- cubic YMnNi4 (space group F-43m, #216): r2SCAN+SOC net magnetization 0.93 Bohr magnetons per atom